Calculated properties

Ag4Zn2Si2Se3S5 in P1, +1.5% uniaxial strain along [100] by r2SCAN0 -> theoretical smallest direct gap 3.578 eV
NbSi2C3 in Imm2 by HSE06 -> lowest optical phonon at the zone centre (negative if imaginary) 167.2 cm⁻¹